Computed values

wurtzite GaN (P6$_{3}$mc, #186), In$_{\mathrm{Ga}}$-Ca$_{\mathrm{Ga}}$, charge 0, spin 1/2, about C1 symmetry, nucleus: N with 4 Ga at 1.92 to 1.96 Å, 2.88 Å from the atom with the most spin by DD-PBE0 on HSE06 geometries => a$_{iso}$(¹⁴N) 3.42 MHz, ¹⁴N anisotropic hyperfine constant b (A∥ = a + 2b) 3.64 MHz, ¹⁴N NQCC 0.27 MHz, local spin population from Voronoi analysis 0.065 electrons
h-BN (P63/mmc), Mg on B's site next to Mg on B's site, at the measured lattice, charge -1, spin 1/2, about C1 symmetry, nucleus: N with 2 B at 1.40 Å and 1 Mg at 1.94 Å, 2.73 Å from the atom with the most spin by PBEsol on HSE06 geometries (remark: this charge is never the stable one) => a$_{iso}$(¹⁴N) 14.9 MHz, ¹⁴N anisotropic hyperfine constant b (A∥ = a + 2b) 4.29 MHz, ¹⁴N NQCC -2.11 MHz, local spin population from Voronoi analysis 0.081 electrons
wurtzite AlN, Au$_{\mathrm{Al}}$ center, charge +1, spin 3/2, about C3v symmetry, nucleus: N with 3 Al at 1.89 to 1.91 Å and 1 Au at 2.11 Å, 2.11 Å from the atom with the most spin, mean of 3 alike by DD-PBE0 on HSE06 geometries => a$_{iso}$(¹⁴N) 5.55 MHz, ¹⁴N anisotropic hyperfine constant b (A∥ = a + 2b) 6.16 MHz, ¹⁴N NQCC 4.31 MHz, local spin population from Voronoi analysis 0.460 electrons
beta-Si$_{3}$N$_{4}$, Ti$_{\mathrm{Si}}$-Si$_{\mathrm{N}}$, charge +2, spin 3/2, on the N site with 3 Si at a mean 1.74 Å, about Cs symmetry, nucleus: N with 3 Si at 1.74 to 1.76 Å and 1 Ti at 2.75 Å, 2.75 Å from the atom with the most spin, mean of 2 alike by HSE (remark: the ground state is unsure) => a$_{iso}$(¹⁴N) 5.11 MHz, ¹⁴N anisotropic hyperfine constant b (A∥ = a + 2b) 0.63 MHz, ¹⁴N NQCC -1.79 MHz, EFG asymmetry parameter η 0.20, local spin population from Voronoi analysis 0.042 electrons, local s-channel spin population (PAW-sphere projection) 0.005 electrons
4H-SiC (P6$_{3}$mc, #186), N$_{\mathrm{i}}$-Ti$_{\mathrm{Si}}$, 4H polytype, charge 0, spin 1/2, on the quasi-cubic site of Si, about Cs symmetry, nucleus: N with 1 C at 1.34 Å, 1 Si at 1.67 Å and 1 Ti at 1.92 Å, part of the defect and with the most spin by r2SCAN on HSE06 geometries (remark: in a test radical the isotropic part was over 25% off the all-electron value) => a$_{iso}$(¹⁴N) 32.7 MHz, ¹⁴N anisotropic hyperfine constant b (A∥ = a + 2b) 26.3 MHz